Computed values

At the GGA-PBEsol level, tetragonal calcium thioaluminate [I422] (-0.8% axial strain in the [100] direction) shows a strain energy E_s of 0.222 meV atom⁻¹ and a uniaxial stress (+ tensile, − compressive) of -0.367 GPa.

At the rev-vdW-DF2 level, trigonal As5GaSe6Te3 [P3m1] (biaxially strained by -3% in the (0001) plane) shows a strain energy E_s of 14.36 meV atom⁻¹ and an average in-plane stress (σ_xx + σ_yy)/2 (tensile > 0) of -3.193 GPa.

At the MS1 level, cubic niobium [Im-3m] ([110]–[001] shear strain: +3.6%) (remark: doubtful: the k-mesh, or the interpolation on it, may be too coarse) shows a strain energy E_s of 1.394 meV atom⁻¹ and a tangential stress of 0.559 GPa.

At the LDA level, rhombohedral Hg3MgS2Se2 [R3m] (biaxially strained by +1% in the (0001) plane) shows a strain energy E_s of 1.457 meV atom⁻¹ and an average in-plane stress (σ_xx + σ_yy)/2 (tensile > 0) of 0.951 GPa.

At the GGA-PBEsol level, tetragonal AuC2Na [P4/mmm] (biaxially strained by +1% in the (001) plane) shows a strain energy E_s of 0.441 meV atom⁻¹ and an average in-plane stress (σ_xx + σ_yy)/2 (tensile > 0) of 0.510 GPa.

At the r²SCAN level, orthorhombic Pb2S3SeSn2 [Cmmm] (+0.5% axial strain in the [001] direction) shows a strain energy E_s of 0.124 meV atom⁻¹ and a uniaxial stress (+ tensile, − compressive) of 0.306 GPa.

At the r²SCAN level, orthorhombic Co5Ga6 [Immm] (-2% axial strain in the [100] direction) shows a strain energy E_s of 4.035 meV atom⁻¹ and a uniaxial stress (+ tensile, − compressive) of -5.165 GPa.

According to r²SCAN, ScPt2Ga7 [I4/mmm] (+1.2% biaxial strain in the (110) plane) (remark: doubtful) has a strain energy E_s of 2.244 meV atom⁻¹.

At the PET-MAD-S 1.6 (machine-learned potential) level, tetragonal Ge4Ir5RuTa2 [I4/mmm] (biaxially strained by +0.8% in the (001) plane) shows a strain energy E_s of 1.911 meV atom⁻¹ and an average in-plane stress (σ_xx + σ_yy)/2 (tensile > 0) of 2.609 GPa.

According to PET-OMat-S (machine-learned potential), K3NiO2 [P42/mnm] (-3% biaxial strain in the (110) plane) has a strain energy E_s of 8.569 meV atom⁻¹ and an average in-plane stress (σ_xx + σ_yy)/2 (tensile > 0) of -2.207 GPa.

According to r²SCAN, monoclinic BaO8P2Se [C2/m] (biaxially strained by -4.5% in the (001) plane, cell otherwise fixed) has a strain energy E_s of 38.16 meV atom⁻¹ and an average in-plane stress (σ_xx + σ_yy)/2 (tensile > 0) of -10.10 GPa.

According to GGA-PBEsol, an atomically thin sheet of zinc chloride (biaxially strained in plane by +1.5%) has a strain energy E_s of 1.716 meV atom⁻¹ and an average in-plane stress (tensile positive) of 0.884 N/m.